Computed values

GW (G0W0@r2SCAN) gives defect chalcopyrite Ga2CoS4 a computed band gap Eg of 2.46 eV.

hybrid DFT (HSE06) predicts that cesium sodium chloride (Cs5NaCl6) in C2/m has a computed band gap Eg of 6.06 eV.

r2SCAN+rVV10 predicts that C13H11FO4 in P-1 has a computed band gap Eg of 2.86 eV.

DFT (r2SCAN) predicts that calcium platinum silicide (Ca2PtSi3) in Fmmm has a computed band gap Eg of 0.00 eV.

hybrid DFT (HSE06) predicts that Ca2BN2 in I4/mmm has a computed band gap Eg of 0.00 eV.

r2SCAN+rVV10 predicts that Bi2SeCl in R-3m has a computed band gap Eg of 0.00 eV.

DFT (r2SCAN) gives the Hf-Nb-Mo compound HfNbMo in I4mm a computed band gap Eg of 0.00 eV.

hybrid DFT (HSE06) predicts that manganese palladium telluride (MnPdTe4) in C2/m has a computed band gap Eg of 0.00 eV.

hybrid DFT (HSE06) predicts that yttrium ruthenium sulfide (Y6RuS4) in Cmcm has a computed band gap Eg of 0.00 eV.

hybrid DFT (HSE06) predicts that SrBiO2(NO3) in Cm has a computed band gap Eg of 3.27 eV.

DFT (r2SCAN) predicts that magnesium nickel phosphide (MgNi10P3) in Fm-3m has a computed band gap Eg of 0.00 eV.

hybrid DFT (HSE06) predicts that V5O4(BO3)2 in P21212 has a computed band gap Eg of 1.69 eV.

hybrid DFT (HSE06) predicts that CuLaAsO in P4/nmm has a computed band gap Eg of 0.00 eV.

hybrid DFT (HSE06) gives Ga2RbP5O16 in Pc a computed band gap Eg of 6.70 eV.

r2SCAN+rVV10 gives rubidium thallium zinc bromide (RbTlZn2Br6) in C2/c a computed band gap Eg of 4.13 eV.

hybrid DFT (HSE06) predicts that gold niobium sulfide (AuNbS3) in Cmcm has a computed band gap Eg of 0.25 eV.

hybrid DFT (HSE06) gives sodium copper gold fluoride (Na2CuAuF8) in P-1 a computed band gap Eg of 3.39 eV.

hybrid DFT (HSE06) predicts that copper mercury manganese oxide (CuHgMn2O6) in C2/m has a computed band gap Eg of 2.26 eV.

hybrid DFT (HSE06) gives AgCu3O2 in R-3m a computed band gap Eg of 1.95 eV.

DFT (r2SCAN) gives plutonium tin hydride (Pu3SnH) in Pm-3m a computed band gap Eg of 0.00 eV.

hybrid DFT (HSE06) gives rubidium lithium promethium selenide (RbLiPm2Se4) in Cmcm (remark: 4f levels left out) a computed band gap Eg of 2.19 eV.

Experiment gives MgY6Si2S14 (hexagonal, P63) a band gap of 2.26 eV. hybrid DFT (HSE06) gives MgY6Si2S14 in P3 a computed band gap Eg of 3.09 eV.

hybrid DFT (HSE06) gives La2CuZrO6 in P21/m a computed band gap Eg of 3.19 eV.

hybrid DFT (HSE06) gives rubidium lanthanum promethium selenide (Rb2LaPmSe4) in P2/m (remark: 4f levels left out) a computed band gap Eg of 2.80 eV.